{"formula": "In10GaGe", "sg": "C2", "xc": "DFT-PBE", "cell volume per atom [Å³/atom]": 26.3}
{"formula": "Mg2HgIn2Pb", "sg": "Pm", "case": "-3% biaxial strain in the (010) plane", "xc": "DFT-PBEsol", "remark": "doubtful", "E(ε) − E(0) [meV per atom]": 9.517}
{"formula": "TiSrN2", "sg": "P4/nmm", "xc": "MACE-MPA-0 (machine-learned potential)", "formation energy [eV atom⁻¹]": -1.42}
{"formula": "In3PAsSb", "sg": "Cm", "xc": "MACE-MPA-0 (machine-learned potential)", "cell volume per atom [Å³/atom]": 30.4}